Calculations on the Al–O complex (AlSi–ON) in beta-Si3N4 [P6_3/m] (N site with 3 Si ligands, mean bond length 1.73 Å, net spin moment 1 μB when the charge is -1 and 0 μB when it is -2) with DD-r2SCAN (remark: one charge is never the lowest (negative U); the pair isn't bound at some charges; such values missed their lab check) yield a relaxation energy (charge -1, from the geometry of charge -2) of 1.32 eV, a Huang Rhys factor (charge -1, from the geometry of charge -2) of 26, an effective phonon energy (charge -1, along the -1/-2 configuration coordinate) of 45 meV, a relaxation energy (charge -2, from the geometry of charge -1) of 1.38 eV, a Huang Rhys factor (charge -2, from the geometry of charge -1) of 26 and an effective phonon energy (charge -2, along the -1/-2 configuration coordinate) of 48 meV.
With DD-r2SCAN, we obtain for substitutional Ag on the Ga site (AgGa) in zinc-blende GaP [F-43m] (net magnetization 3 μB (q = +1), 2 μB (q = 0)) (remark: the spin is unsure; such values missed their lab check) a relaxation energy (charge +1, from the geometry of charge 0) of 0.13 eV, a Huang Rhys factor (charge +1, from the geometry of charge 0) of 7.3, an effective phonon energy (charge +1, along the +1/0 configuration coordinate) of 16 meV, a relaxation energy (charge 0, from the geometry of charge +1) of 0.14 eV, a Huang Rhys factor (charge 0, from the geometry of charge +1) of 7.5 and an effective phonon energy (charge 0, along the +1/0 configuration coordinate) of 17 meV.
With DFT-HSE06, we obtain for interstitial H (H_i) in cubic BAs [F-43m] (net magnetization 0 μB (q = +1), 1 μB (q = 0)) (remark: such values missed their lab check) a relaxation energy (charge +1, from the geometry of charge 0) of 0.21 eV, a Huang Rhys factor (charge +1, from the geometry of charge 0) of 7.8, an effective phonon energy (charge +1, along the +1/0 configuration coordinate) of 27 meV, a relaxation energy (charge 0, from the geometry of charge +1) of 0.32 eV, a Huang Rhys factor (charge 0, from the geometry of charge +1) of 10 and an effective phonon energy (charge 0, along the +1/0 configuration coordinate) of 31 meV.
With DFT-HSE06, we obtain for the vacancy–H complex (V_C–H_i) in C [Fd-3m] (net magnetization 0 μB (q = +1), 1 μB (q = 0)) (remark: may be a broken-symmetry spin state; such values missed their lab check) a relaxation energy (charge +1, from the geometry of charge 0) of 0.13 eV, a Huang Rhys factor (charge +1, from the geometry of charge 0) of 1.4, an effective phonon energy (charge +1, along the +1/0 configuration coordinate) of 94 meV, a relaxation energy (charge 0, from the geometry of charge +1) of 0.13 eV, a Huang Rhys factor (charge 0, from the geometry of charge +1) of 1.4 and an effective phonon energy (charge 0, along the +1/0 configuration coordinate) of 94 meV.